## V_O defect in the interface region of a-Y$_{2}$O$_{3}$ on a-SiO$_{2}$, z = 4.3 Å into a-Y$_{2}$O$_{3}$ (z = 0 at interface 1), bonding neighbors: 3 Y
HSE06 results
remark: one site in one model; shallow levels aren't counted; a lower structure may be missing
stable charge with the Fermi level at the VBM of amorphous Y2O3: 2 e
stable charge with the Fermi level at the CBM of amorphous Y2O3: 0.00 e